Simulation summary

[HSE06 on r2SCAN geometries] amorphous InGaZnO4 (cooled at 3 K/ps), Ga atom (bonded to 4 O; 3.33 Å from the defect) at an O vacancy holding two H (charge +2; as one H on metal and a hydroxyl; the missing O was bonded to 2 In and 1 Ga; nearest metals Ga at 1.9 Å, In at 2.0 Å, In at 2.3 Å, Ga at 3.3 Å and Zn at 3.6 Å) (remark: such values missed their lab check; a learned potential made the glass): quadrupole coupling C_Q of ⁷¹Ga = -14.1 MHz